formula, symmetry, method, remark, migration barrier for O by vacancies along the easiest path [eV]
K2LaSb3O10, "I4_1/amd, #141", "r2SCAN (on a learned potential's structures, which DFT didn't relax again where its forces were small, with any size correction from that potential's own relaxations)", here with no correction for the supercell's size, 2.91